r²SCAN predicts that Al₂Cu₅Si (space group I4/mmm) has an average Bader volume per Cu atom of 13.4 Å³, an average Bader volume per Al atom of 8.9 Å³ and an average Bader volume per Si atom of 14.1 Å³.

r²SCAN gives Al₃C₃Mo₂Ti₄ (space group C2/c) an average Bader volume per Ti atom of 9.8 Å³, an average Bader volume per Mo atom of 16.6 Å³, an average Bader volume per Al atom of 18.5 Å³ and an average Bader volume per C atom of 11.2 Å³.

r²SCAN gives In₅La₉Ru₄ (space group I4/mmm) an average Bader volume per La atom of 25.3 Å³, an average Bader volume per Ru atom of 25.4 Å³ and an average Bader volume per In atom of 33.2 Å³.

r²SCAN predicts that Ba₆GaSi₂ (space group Immm) has an average Bader volume per Ba atom of 37.8 Å³, an average Bader volume per Ga atom of 62.1 Å³ and an average Bader volume per Si atom of 39.6 Å³.